Calculated properties

a (001)-oriented Zr2Zn3 surface (Cmcm) (4.2 Å thick layer) was studied in MACE-MPA-0 (machine-learned potential), where its surface energy equals 1.30 J/m². A Cl substitutional on B in YB6 (yttrium hexaboride) (Pm-3m) (1 of 24 replaced) was studied in PBEsol (remark: doubtful), where its substitution energy equals 3.81 eV.